Calculated properties

Cu substituting for Sn in SnHg3Se4 (I-42m) (1 in 4) was studied in r2SCAN, where its calculated gap between filled and empty levels equals 0.000 eV.
A Sr substitutional on La (Sr_La) in LaCu₄In (F4̄3m, cubic) (site fraction 1/4) was studied in rVV10, where its calculated gap between filled and empty levels equals 0.000 eV.
CuInSSe (I2₁2₁2₁, orthorhombic) was studied in SCAN+rVV10, where its calculated gap between filled and empty levels equals 0.120 eV.
Within DSH, an As substitutional on S (As_S) (site 1 of 7) in Mg₂Zn₆S₇Se (Pm, monoclinic) (site fraction 1/14) is found to have a calculated gap between filled and empty levels of 0.000 eV.
The neutral Ge vacancy (V_Ge) (site 2 of 2) in YGe₂TaO₈ (I4̄, tetragonal) (24 atoms per supercell) was studied in PBEsol+SOC, where its calculated gap between filled and empty levels equals 0.024 eV.
Within evGW@r2SCAN, a Pb substitutional on Bi (Pb_Bi) (8-fold site) in Bi₃O₄Br (P4/mmm, tetragonal) (site fraction 1/12) is found to have a calculated gap between filled and empty levels of 1.315 eV.
Within r2SCAN+SOC, a P substitutional on N (P_N) (next to 4 Al) in WMoAl₂N₄ (P3m1, trigonal) (site fraction 1/16) is found to have a calculated gap between filled and empty levels of 0.019 eV.
Within HSE06, a N substitutional on O (N_O) in MgZr₃O (Pm3̄m, cubic) (site fraction 1/8) is found to have a calculated gap between filled and empty levels of 0.000 eV.
Within mTASK, the neutral Sb vacancy (V_Sb) in Na₃Ba₃AsSb₂ (P6̄2m, hexagonal) (27 atoms per supercell) is found to have a calculated gap between filled and empty levels of 0.000 eV.
Within PBEsol, a Sb substitutional on P (Sb_P) (site 2 of 2) in GaBP₂ (Pmc2₁, orthorhombic) (site fraction 1/16) is found to have a calculated gap between filled and empty levels of 0.000 eV.
Within HSE06+D3(BJ), a Se substitutional on I (Se_I) (2-fold site) in polonium tetraiodide (P1̄, triclinic) (site fraction 1/24) is found to have a calculated gap between filled and empty levels of 1.350 eV, a net spin moment of the cell of 1 μB and a largest spin moment on one atom of 0.434 μB.
A Cd substitutional on In (Cd_In) in Ag₄InBi (F4̄3m, cubic) (site fraction 1/4) was studied in optB88-vdW, where its calculated gap between filled and empty levels equals 0.000 eV.
Neutral interstitial Li (Liᵢ) in trivanadium heptoxide (Pmmn, orthorhombic) (40 atoms per supercell) was studied in HISS, where its calculated gap between filled and empty levels equals 1.440 eV, its net spin moment of the cell equals 5 μB and its largest spin moment on one atom equals 0.787 μB.
Within DD-RSH-CAM, a K substitutional on La (K_La) in m-lanthanum niobate (site fraction 1/4) is found to have a calculated gap between filled and empty levels of 0.000 eV, a net spin moment of the cell of 2 μB and a largest spin moment on one atom of 0.582 μB.
Within HSE06, neutral Ir on the Al site (Ir_Al) in LiNbIrAl (F4̄3m, cubic) (32 atoms per supercell) is found to have a calculated gap between filled and empty levels of 0.000 eV, a net spin moment of the cell of 2 μB and a largest spin moment on one atom of 1.140 μB.
Neutral Al on the Ga site (Al_Ga) (site 3 of 3) in In₂Ga₃AlSb₆ (Pm, monoclinic) (24 atoms per supercell) was studied in AM05, where its calculated gap between filled and empty levels equals 0.000 eV.